Computed values

RPBE run on C15 MgZn2 finished: electronic DOS in a window of about ±0.2 eV centered on the Fermi energy = 0.234 states/eV per atom
PBEsol run on cubic YHg [Pm-3m], in the unit cell of YZn finished: electronic DOS in a window of about ±0.2 eV centered on the Fermi energy = 1.107 states/eV per atom, Fermi velocity averaged over the Fermi surface = 3.553 10⁵ m/s, Voigt–Reuss–Hill shear modulus = 32.80 GPa, E_Hill = 90.40 GPa, elastic stiffness constant C11 = 142.7 GPa, elastic stiffness constant C12 = 113.6 GPa
LDA run on hexagonal MoAl [P-6m2] finished: electronic DOS in a window of about ±0.2 eV centered on the Fermi energy = 0.639 states/eV per atom, Fermi velocity averaged over the Fermi surface = 5.930 10⁵ m/s
PBEsol run on rhombohedral PtAu [R-3m], under biaxial strain of +1.6% in the (0001) plane finished: electronic DOS in a window of about ±0.2 eV centered on the Fermi energy = 0.657 states/eV per atom, Fermi velocity averaged over the Fermi surface = 5.712 10⁵ m/s, strain energy per atom = 7.535 meV atom⁻¹, avg. in-plane stress (+ = tension) = 4.345 GPa